Calculated properties

compound & space group & system & theory & result \\
\hline
monoclinic RuBiO$_4$ & C2/c, No. 15 & at T = 300 K & r²SCAN & lattice thermal conductivity 5.2 W/(m K); isotopically pure lattice thermal conductivity 5.2 W/(m K); lattice thermal conductivity in 100 nm grains 3.8 W/(m K); lattice thermal diffusivity 2.0 mm²/s; isochoric heat capacity 2.62 MJ/(m³ K); heat capacity weighted anharmonic linewidth percent of frequency 2.1 \\
PKU-5 (Al4B6O15) & - & at 600 K & r²SCAN & lattice thermal conductivity (a) 4.8 W/(m K); lattice thermal conductivity (b) 4.8 W/(m K); lattice thermal conductivity (c) 10 W/(m K) \\
rhombohedral TiCr$_3$Mg$_2$S$_8$ & R$\bar{3}$m, No. 166 & at T = 600 K & r²SCAN & lattice thermal conductivity 6.1 W/(m K); isotopically pure lattice thermal conductivity 6.1 W/(m K); lattice thermal conductivity in 100 nm grains 3.8 W/(m K); lattice thermal diffusivity 2.9 mm²/s; isochoric heat capacity 2.09 MJ/(m³ K); heat capacity weighted anharmonic linewidth percent of frequency 1.7 \\
orthorhombic Mn$_2$Ba$_4$O$_7$ & Cmce, No. 64 & at T = 600 K & r²SCAN+U & lattice thermal conductivity 2.6 W/(m K); isotopically pure lattice thermal conductivity 2.6 W/(m K); lattice thermal conductivity in 100 nm grains 2.0 W/(m K); lattice thermal diffusivity 1.1 mm²/s; isochoric heat capacity 2.43 MJ/(m³ K); heat capacity weighted anharmonic linewidth percent of frequency 4.8 \\
orthorhombic RhSbS & Pca2$_1$, No. 29 & at T = 300 K & r²SCAN & lattice thermal conductivity 19 W/(m K); isotopically pure lattice thermal conductivity 19 W/(m K); lattice thermal conductivity in 100 nm grains 8.6 W/(m K); lattice thermal diffusivity 9.4 mm²/s; isochoric heat capacity 2.02 MJ/(m³ K); heat capacity weighted anharmonic linewidth percent of frequency 0.31 \\
monoclinic VNbO$_4$ & P2/c, No. 13 & at T = 600 K & r²SCAN+U & lattice thermal conductivity (a) 5.3 W/(m K); lattice thermal conductivity (b) 3.9 W/(m K); lattice thermal conductivity (c) 6.7 W/(m K) \\
Ca2BiF & P21/c & at 300 K & r²SCAN+rVV10 & lattice thermal conductivity 1.6 W/(m K); isotopically pure lattice thermal conductivity 1.6 W/(m K); lattice thermal conductivity in 100 nm grains 1.1 W/(m K); lattice thermal diffusivity 1.1 mm²/s; isochoric heat capacity 1.49 MJ/(m³ K); heat capacity weighted anharmonic linewidth percent of frequency 3.5 \\
triclinic YO$_2$ & P$\bar{1}$, No. 2 & at T = 300 K & r²SCAN & lattice thermal conductivity (a) 6.5 W/(m K); lattice thermal conductivity (b) 5.3 W/(m K); lattice thermal conductivity (c) 5.4 W/(m K) \\
monoclinic FeNiLaCaO$_6$ & Pc, No. 7 & at T = 300 K & r²SCAN+U & lattice thermal conductivity 3.4 W/(m K); isotopically pure lattice thermal conductivity 3.4 W/(m K); lattice thermal conductivity in 100 nm grains 2.6 W/(m K); lattice thermal diffusivity 1.1 mm²/s; isochoric heat capacity 3.04 MJ/(m³ K); heat capacity weighted anharmonic linewidth percent of frequency 2.8 \\
olivine-type GaYCaO$_4$ & - & at T = 600 K & r²SCAN & lattice thermal conductivity (a) 3.9 W/(m K); lattice thermal conductivity (b) 5.6 W/(m K); lattice thermal conductivity (c) 4.9 W/(m K) \\
trigonal Al$_2$La$_6$GeS$_{14}$ & P3, No. 143 & at T = 300 K & r²SCAN & lattice thermal conductivity (a) 1.5 W/(m K); lattice thermal conductivity (b) 1.5 W/(m K); lattice thermal conductivity (c) 1.6 W/(m K) \\
rhombohedral Li$_3$Fe$_2$(PO$_4$)$_3$ (lithium iron(III) phosphate) & R$\bar{3}$, No. 148 & at T = 300 K & r²SCAN+U & lattice thermal conductivity 2.9 W/(m K); isotopically pure lattice thermal conductivity 2.9 W/(m K); lattice thermal conductivity in 100 nm grains 2.3 W/(m K); lattice thermal diffusivity 1.2 mm²/s; isochoric heat capacity 2.43 MJ/(m³ K); heat capacity weighted anharmonic linewidth percent of frequency 3.0 \\